Calculated properties

Within DFT-r2SCAN, an O vacancy with added 2 H near the interface of amorphous HfO2 on amorphous InGaZn4O7 (0.6 Å into the amorphous InGaZn4O7 from interface 1) (remark: one site in one model; a nearby site is lower; a lower state of another sort isn't counted; includes a wider rearrangement of the stack; a lower structure may be missing; the passivant doesn't stay bonded at the defect; not checked against measurements) is found to have a binding energy (positive if bound) relative to 2 separate atoms of interstitial H 5.8 Å into the amorphous InGaZn₄O₇, Fermi level at the VBM of amorphous InGaZn₄O₇ of -0.04 eV and a binding energy relative to 2 separated H interstitials 5.8 Å deep in amorphous InGaZn₄O₇ (positive for binding), with the Fermi level at the a-InGaZn₄O₇ midgap of -0.04 eV.